First-principles data

Within GGA-PBEsol, the (10-10) surface of Ti2CuAl3 [P63/mmc] (13.3 Å film) is found to have a surface energy of 1.88 J/m².